Computed values

We ran PBEsol on a (100) slab of Ca3Pd in Pnma, #62 (7.7 Å thick film) (remark: doubtful) and found that its density of states within about 0.2 eV of the Fermi level is 0.798 states/eV per atom.